Fe2Pt3Ni2 intermetallic (Cm) ((010)-plane biaxial strain: -3%) was studied in EAM (force field), where its cell volume per atom equals 12.0 Å^3/atom. AgIn3Sb3 (I4mm) (at 6 GPa) was studied in PET-MAD-S 1.6 (machine-learned potential) (remark: doubtful: it relaxed to a cell whose proportions differ from the given one's by over 8%), where its cell volume per atom equals 23.0 Å^3/atom. In2AlBN4 (R3m) was studied in SG4, where its cell volume per atom equals 11.7 Å^3/atom. Within DFT (r2SCAN), yttrium iridium boride (Y2Ir6B) (Fm-3m) ((001)-plane biaxial strain: +2%) is found to have a cell volume per atom of 15.7 Å^3/atom. Within PET-OMat-S (machine-learned potential), Ti2NbCo3 intermetallic (Amm2) is found to have a cell volume per atom of 13.9 Å^3/atom. Within PET-OMat-S (machine-learned potential), Ag3Cu3Sn2 (R3m) (at 1.5 GPa) is found to have a cell volume per atom of 16.8 Å^3/atom. CsRbNbCl4Br2 (I-4m2) (+1.5% [001] uniaxial strain) was studied in SevenNet-l3i5 (machine-learned potential), where its cell volume per atom equals 34.2 Å^3/atom. Within r2SCAN+rVV10, SiSbTe3 (P1) is found to have a cell volume per atom of 29.8 Å^3/atom. Within DFT (r2SCAN), YCoIn5 intermetallic (P4/mmm) is found to have a cell volume per atom of 22.0 Å^3/atom. palladium ruthenium germanide (PdRu7Ge4) (P-3m1) was studied in DFT (PBEsol), where its cell volume per atom equals 13.7 Å^3/atom. In7Te (Fm-3m) was studied in DFT (r2SCAN), where its cell volume per atom equals 27.8 Å^3/atom. molybdenum cobalt silicide (MoCoSi4) (R-3m) was studied in DFT (r2SCAN), where its cell volume per atom equals 14.1 Å^3/atom.